According to HSE06, Cs2TiCl2Br4 [I4/mmm, tetragonal] has a computed band gap of 2.68 eV.
Experimentally, unstrained CdGeP2 (I-42d) has a band gap of 1.8 eV. According to PBEsol, chalcopyrite CdGeP2 [I-42d] (+4.5% biaxial strain in the (001) plane) has a computed band gap of 0.45 eV.
Experimentally, B2O3 (P3121) has a band gap of 9.0 eV (α, hexagonal). According to r2SCAN, α-B2O3 [P3121] (started as P3121) has a computed band gap of 7.37 eV.
At the HSEsol level, La2Pt5Si2 [P4/mmm, tetragonal] shows a computed band gap of 0.00 eV.
According to GW (G0W0 from PBE), C5H4Br2OS2 [C2/c, monoclinic] (under 3 GPa) has a computed band gap of 3.74 eV.
At the r2SCAN level, In5Ga3Sb4As4 [R3m, rhombohedral] shows a computed band gap of 0.00 eV.
At the HSE06 level, ThCu2Sb2 [P-3m1, trigonal] ((0001) in-plane biaxial strain of +2.25%) shows a computed band gap of 0.00 eV.
When SiO2 (amorphous) is measured, the band gap is 8.9 eV (approximate). According to HSE06+D3(BJ), fluorite-type SiO2 [Fm-3m, cubic] has a computed band gap of 3.60 eV.